DFT results

When an O vacancy with added Se near the interface of amorphous SiO2 on amorphous InGaZnO4 (1.3 Å into the amorphous InGaZnO4 from interface 1) is calculated with TASK (remark: one site in one model; the glass itself may hold the carrier; the passivant doesn't stay bonded at the defect; includes a wider rearrangement of the stack; an unsure charge correction; the same calculation in HSE06 missed its lab check), the transition level above valence band of amorphous InGaZnO4 (+6/+4) is 0.48 eV. We ran DD-r²SCAN on substitutional As next to the Cl interstitial in diamond cubic silicon [Fd-3m] (net magnetization 1 μB (q = +1), 0 μB (q = 0), metastable geometry for q = 0) (remark: one charge is never the lowest (negative U); one vibration describes it poorly; such values missed their lab check) and found that its Huang Rhys factor (charge +1, from the geometry of charge 0) is 18, its effective phonon energy (charge +1, along the +1/0 configuration coordinate) is 17 meV, its Huang Rhys factor (charge 0, from the geometry of charge +1) is 12, its effective phonon energy (charge 0, along the +1/0 configuration coordinate) is 16 meV, its emission width at 0 K (electron capture at charge +1) is 0.03 eV and its emission width at 0 K (hole capture at charge 0) is 0.06 eV. When an added Pd atom in a-Ni₅₀Zr₅₀ (largest-void insertion with ionic relaxation, mean of the per-site values) is calculated with r2SCAN (remark: a learned potential made the glass), the Bader charge of Pd (at the easiest hop's saddle) is -1.30 e, the Bader volume of Pd (at the easiest hop's saddle) is 21.7 Å³, the magnetic moment of Pd (at the easiest hop's saddle) is 0 μB and the distance from Pd to its nearest atom (at the easiest hop's saddle) is 2.52 Å. We ran HISS on In-deficient site (V_In) with 3 H added, close to the a-HfO₂/a-In₂O₃ interface (in the amorphous In₂O₃, 3.0 Å away from interface 1) (remark: one site in one model; a metastable level in HSE06; the glass itself may hold the carrier; includes a wider rearrangement of the stack; an unsure charge correction; the same calculation in HSE06 missed its lab check) and found that its transition level above valence band of amorphous In2O3 (+6/+4) is 2.51 eV. When the gas-phase dissociative ionization e⁻ + SbCl2(OtBu) → SbCl2 + OtBu⁺ (rearranged) + 2 e⁻ is calculated with r²SCAN-D4//ωB97X-D3(BJ) (remark: not checked against measurements), the thermochemical threshold energy at 0 K is 8.87 eV. We ran r2SCAN on P6_3mc GaN with a substitutional B_Ga concentration of 6.1×10²⁰ cm⁻³ (1.39% of Ga sites) (periodic dopants in charge state q = 0, undoped lattice parameters from r2SCAN) (remark: not checked against measurements) and found that its mean linear lattice strain if the cell were freed is -0.262 %, its lattice strain along c if the cell were freed is -0.251 %, its lattice strain perpendicular to c if the cell were freed is -0.268 %, its linear lattice strain per dopant density is -4.30 Å³ and its calculated change in the band gap from the dopants' lattice strain alone is 0.052 eV. We ran r²SCAN-D4/SMD//B3LYP-D4 on the aqueous cleavage of the Si-O bond of Si(NH2)2(OH)-OSiH3 (a cluster model of silicon oxynitride) by H3PO4 with H3O⁺ (3 further explicit waters, etchant at 1 mol/L, its parts already together, associative path) (remark: this method missed its lab check; the change with temperature is unreliable; probably overstates the barrier, as another protonated group would leave first) and found that its log10 of the Eyring rate per bond in s⁻¹ (80 °C, 1 mol/L of preassociated etchant) is 5.7 and its log10 of the Eyring rate per bond in s⁻¹ (160 °C, 1 mol/L of preassociated etchant) is 6.8. When a bilayer van der Waals heterostructure of MgCl₂ on PtSe₂ in the antiparallel AbC AcB configuration (bottom-up stacking notation, uppercase anions, strained into a commensurate 1×1 cell) is calculated with r²SCAN+rVV10 (remark: not checked against measurements), the interlayer spacing between the facing atomic planes is 3.212 Å, the electrostatic potential step (vacuum above minus below) is 174.7 mV, the interlayer shear mode of rigid layers is 17.0 cm-1, the interlayer breathing mode of rigid layers is 32.8 cm-1 and the electron transfer from the lower layer to the upper is -4.43 ×10¹² cm⁻². We ran r²SCAN+rVV10 on a substrate-free Hf₀.₅Zr₀.₅O₂ film with a thickness of 4 cation layers, cut parallel to the (010) plane of the polar Pca21 crystal (c as the polar axis, Hf layers alternating with Zr layers, each surface carrying 2 adsorbed H₂O per 27 Å²) (remark: not checked against measurements; the bare film is only metastable; sensitive to the arrangement of H) and found that its change in ionisation energy from the bare film (from the bulk band edge, mean of both faces) is -0.49 eV. We ran PBEsol ΔSCF on r²SCAN+rVV10 geometries on a Br atom (bonded to Ta of the surface; accepting an H bond from O) of reacted HBr (split into Br (on Ta) and H (on O)) on am-Ta₂O₅ with a surface OH concentration of 4.7 per nm² (adsorbate coverage of 0.79 per nm²) (remark: not checked against measurements; one small patch, and a learned potential made the glass; the surface is metastable, as it has a lower form; other products may be lower) and found that its core-level Br 3d5/2 binding-energy shift (relative to Br bonded to H in gaseous HBr) is -4.16 eV. When a Fe-on-Ga substitution next to the F interstitial in wurtzite gallium nitride [P6₃mc] (charge -1, spin 5/2, about Cs symmetry, nucleus: N with 3 Ga at 1.94 to 1.95 Å and 1 Fe at 1.98 Å, 1.98 Å from the atom with the most spin) is calculated with r²SCAN on HSE06 geometries, the quadrupole coupling eQVzz/h of ¹⁴N is -1.12 MHz and the net spin on the atom (in its Voronoi cell) is 0.142 electrons. When antipolar orthorhombic (Pbca) HfO2 with S on 3.12% of the anion sites (fully relaxed Hf₃₂O₆₂S₂ supercell) is calculated with PBEsol (remark: not checked against measurements), the shortest edge of the pseudocubic cell is 5.016 Å, the middle edge of the pseudocubic cell is 5.069 Å and the longest edge of the pseudocubic cell is 5.258 Å. When a single Cs adatom on free-standing monolayer h-BN with a six-atom ring vacancy is calculated with RPBE on r²SCAN+rVV10 geometries (remark: the same calculation in r2SCAN+rVV10 missed its lab check), the binding energy (at its deepest site, against the free atom, positive if bound) is 2.46 eV, the energy relative to the free atom (at the transition state for passing through) is -2.05 eV, the energy relative to an adatom on the pristine sheet (at its deepest site) is -2.56 eV and the energy relative to an adatom on the pristine sheet (at the transition state for passing through) is -2.15 eV. When an O atom (bonded to 3 In and 1 Zn; 2.67 Å from the defect) at an O vacancy with one H 2.5 Å away (charge -1; as H on metal; the missing O was bonded to 4 In; the metals nearest to the vacant site are In at 1.6 Å, In at 1.9 Å, In at 2.4 Å, In at 2.6 Å and Zn at 3.6 Å) in amorphous In-Zn-O with In:Zn = 2:1 is calculated with HSE06 on r²SCAN geometries (remark: such values missed their lab check; a learned potential made the glass; it may ionize in a larger cell; metals trap two of the electrons, and in HSE06 such forms are almost never as stable as charge +1; the sign means little, as η is near 1), the quadrupole coupling C_Q of ¹⁷O is 1.79 MHz. We ran r2SCAN on In on Ti's site in amorphous Ti38B25N37 (mean over sites) (remark: not checked against measurements; a learned potential made the glass) and found that its substitution energy (against bulk In and bulk Ti) is 4.38 eV. When the COOH adsorbate on the Ru(10-15) slab with a pre-existing adlayer of 1.8 Cp rings/nm² (in-plane cell area 1.69 nm²) is calculated with optB88-vdW//rev-vdW-DF2 (remark: the same calculation in rev-vdW-DF2 missed its lab check on clean surfaces; the clean surface's cell may differ in width), the change in adsorption energy from the clean surface (positive if weaker) is -0.15 eV. When cyclo[C(CH)CCCHCH] adsorbed on Al-terminated D0₂₃-ZrAl₃(110) is calculated with RPBE//rev-vdW-DF2 (remark: the same calculation in rev-vdW-DF2 missed its lab check), the formation energy (against CH4(g) and H2(g)) is 8.79 eV. When the reaction Si3H8* → SiH3SiH2SiH2* + H* on Si-terminated MnP-type RhSi(011) (axes b < a < c) precovered with 4.4 PF3 per nm² (1.58 nm² cell) is calculated with harmonic transition-state theory on RPBE//rev-vdW-DF2 (remark: the saddle has no imaginary mode on a rigid slab; any barrier to entering the layer is left out), the log10 of the reaction probability per collision from the gas (300 °C, if the layer doesn't block it) is -14.8. When Rh(CH2CHCHCH2)Cp adsorbed on Rh(111) precovered with 5.7 NH per nm² (in-plane cell area 1.57 nm²) is calculated with RPBE//rev-vdW-DF2 (remark: the same calculation in rev-vdW-DF2 missed its lab check on clean surfaces), the formation energy (against Rh(CH2CHCHCH2)Cp(g)) is 1.56 eV and the change in adsorption energy from the clean surface (positive if weaker) is 2.13 eV. When an N atom (in C8H20N2OTa; bonded to 2 C and Ta) of the adsorbed product of the step O-Ta(NtBu)(NEt2)2* + H2O → O-Ta(NtBu)(NEt2)(OH)* + HNEt2 (earlier: Ta(NtBu)(NEt2)3 binds at O-H and loses NEt2 as HNEt2) on am-InGaZnO₄ with a surface OH concentration of 6.9 per nm² (adsorbate coverage of 0.86 per nm²) is calculated with r²SCAN+rVV10 (remark: one small patch, and a learned potential made the glass; the surface is metastable, as it has a lower form; the product may have lower forms), the shortest bond length N-C is 1.46 Å, the longest bond length N-C is 1.47 Å, the bond length N-Ta is 1.98 Å and the height above the adsorbate-free surface's top heavy atom is 2.0 Å. We ran r2SCAN on an Ag-on-Si substitution in 3C-silicon carbide (most stable geometry for each charge state) (remark: the spin is unsure; not checked against measurements) and found that its transition level above valence band (0/-1) is 1.30 eV, its pressure coefficient of the transition level's height above the valence band (0/-1) is 3 meV/GPa and its pressure coefficient of the transition level's depth below the conduction band (0/-1) is -6 meV/GPa. We ran HSE06 on a Sr-on-Hf substitution next to an O-site vacancy in HfO₂ (hafnium oxide) [Pca2₁] (most stable geometry for each charge state) (remark: the supercell may bias an open shell's anisotropy; not checked against measurements) and found that its change in formation energy at a hydrostatic volume change of -1.5% (charge -1, Fermi level at the valence band top) is 196 meV, its change in formation energy at a hydrostatic volume change of +1.5% (charge -1, Fermi level at the valence band top) is -194 meV, its change in formation energy at -2% biaxial strain in the (001) plane (charge -1, Fermi level at the valence band top) is 238 meV, its change in formation energy at +2% biaxial strain in the (001) plane (charge -1, Fermi level at the valence band top) is -299 meV, its change in formation energy at -1% strain under uniaxial stress along [100] (charge -1, Fermi level at the valence band top) is 32 meV and its change in formation energy at +1% strain under uniaxial stress along [100] (charge -1, Fermi level at the valence band top) is -35 meV. When Be on C's site next to Mg on C's site in C [Fd-3m] (charge +1, spin 1/2, about Cs symmetry, nucleus: C with 3 C at 1.47 to 1.51 Å and 1 Mg at 2.06 Å, 2.84 Å from the atom with the most spin) is calculated with DD-PBE0 on HSE06 geometries, the isotropic ¹³C hyperfine coupling a is -3.65 MHz, the axial ¹³C hyperfine coupling b (A∥ = a + 2b) is -11.0 MHz and the net spin on the atom (in its Voronoi cell) is -0.098 electrons. We ran r2SCAN on an O atom (bonded to 2 Ga and 2 Zn; 2.63 Å from the defect) at an O vacancy with one H 2.4 Å away (charge -1; as H on metal; the missing O was bonded to 2 Ga and 1 Zn; the metals nearest to the vacant site are Ga at 1.5 Å, Zn at 1.7 Å, Ga at 2.1 Å, Ga at 2.6 Å and Ga at 2.9 Å) in amorphous Ga-Zn oxide (Ga:Zn = 5:1) (remark: not checked against measurements; a learned potential made the glass; metals trap two of the electrons; without the cell's charged background, about 0.2 eV higher per unit of positive charge; with the core hole its sign may differ) and found that its initial-state O 1s binding-energy shift (relative to its element's mean in the defect-free film) is -0.31 eV and its initial-state O 1s binding-energy shift (relative to the same atom without the defect) is 0.29 eV. We ran r²SCAN-D4/SMD//B3LYP-D4 on the aqueous cleavage of the Si-Si bond of Si(OH)-Si at a corner of a ten-atom cage cut from silicon and capped with H, as on a (111) face (a cluster model of silicon) by acid hydrolysis with H3O⁺ (3 further explicit waters, etchant at 1 mol/L, direct path with no adduct) (remark: this method missed its lab check; probably too high, as the hydronium must stay beside the bond) and found that its Gibbs energy barrier at 25 °C (largest rise from the reactants or any minimum reached first) is 152.0 kJ/mol and its log10 of the Eyring rate per bond in s⁻¹ (25 °C, 1 mol/L of etchant) is -13.8. When an O atom (bonded to 4 In; 3.45 Å from the defect) at interstitial H (charge -1; as H on metal; nearest metals In at 1.9 Å, In at 2.0 Å, In at 2.9 Å, In at 3.3 Å and In at 3.4 Å) in amorphous In₂O₃ (a-In₂O₃) is calculated with r2SCAN (remark: such values missed their lab check; a learned potential made the glass; the structure isn't a minimum in HSE06; usually not the lowest form at this charge), the quadrupole coupling C_Q of ¹⁷O is 2.58 MHz and the field-gradient asymmetry η is 0.70. When vanadium (V, which isn't a vacancy) on Ti's site in anatase TiO2 [I41/amd] (net spin 1 μB at charge +2 and 0 μB at charge +1) is calculated with r2SCAN (remark: the same atoms are lower as another defect; one charge would lose its carrier to a band; such barriers missed their lab check, and real ones can be far lower), the classical capture barrier from the configuration-coordinate curves (electron capture at charge +2) is 0.40 eV. When Clᵢ diffusion in NbB₂ (niobium diboride) [P6/mmm] is calculated with PBEsol on rescaled r²SCAN geometries (remark: not checked against measurements; the real crystal is probably full of vacancies, unlike this ideal one; the small cell strains the interstitial, raising its energy; the small cell strains the saddle, raising its energy), the migration barrier for diffusion in three dimensions (without zero-point energy) is 0.93 eV and the migration barrier for diffusion in three dimensions (with zero-point energy from r2SCAN) is 0.92 eV. When an O atom (bonded to 1 In and 2 Ga; 2.39 Å from the defect) at an O vacancy (charge 0; the missing O was bonded to 1 In and 2 Ga; nearest metals Ga at 1.5 Å, In at 1.8 Å, Ga at 2.3 Å, Ga at 3.2 Å and Ga at 3.4 Å) in amorphous In-Ga-O with In:Ga = 1:5 is calculated with r2SCAN (remark: such values missed their lab check; a learned potential made the glass), the quadrupole coupling C_Q of ¹⁷O is 5.55 MHz and the field-gradient asymmetry η is 0.62. When interstitial Cr in MgZn7Se8 [F-43m] (an ordered alloy) is calculated with HSE06 (remark: a lower state may be missing; less sure for a partly filled d or f shell; the host's gap may be too narrow; this method missed its lab check), the transition level above valence band (+2/+1) is 0.93 eV and the transition level below conduction band (+2/+1) is 1.57 eV. When Ge on Si's site next to S on O's site in α-quartz SiO2 [P3221] (in its lowest form at each charge) is calculated with HSE06 (remark: the supercell may bias an open shell's anisotropy; not checked against measurements), the transition level above the valence band top at a hydrostatic volume change of -1.5% (+1/0) is 1.315 eV, the transition level above the valence band top at a hydrostatic volume change of +1.5% (+1/0) is 1.245 eV, the transition level above the valence band top at -2% biaxial strain in the (001) plane (+1/0) is 1.371 eV, the transition level above the valence band top at +2% biaxial strain in the (001) plane (+1/0) is 1.168 eV, the transition level above the valence band top at -1% strain under uniaxial stress along [100] in the most favourable orientation (+1/0) is 1.306 eV and the transition level above the valence band top at +1% strain under uniaxial stress along [100] in the most favourable orientation (+1/0) is 1.253 eV. We ran r²SCAN ΔSCF on HSE06 geometries on an Al atom (bonded to 4 O at 1.72 to 1.93 Å; 2.7 Å from the defect's centre; 5.1 Å into the amorphous Al2O3 from the other interface) at an O vacancy (charge +2; 4.2 Å into the amorphous Al2O3 from the interface) in a stack of amorphous HfO₂ film on amorphous Al₂O₃ (remark: atoms' shifts narrowly missed their lab check; one small model of the interface; includes a wider rearrangement of the stack; the frozen core made Al's shifts 12% off in test molecules) and found that its core-level Al 2p binding-energy shift (relative to the mean line inside the amorphous Al2O3 without the defect) is 0.71 eV.